First-principles data

Fe2PtPd [P4/mmm, No. 123], +1.6% biaxial strain in the (001) plane by SevenNet-l3i5 (machine-learned potential) => atomic volume 14.2 A^3/atom
SnGe3Si6 [R3m, No. 160] by r2SCAN+SOC => atomic volume 22.2 A^3/atom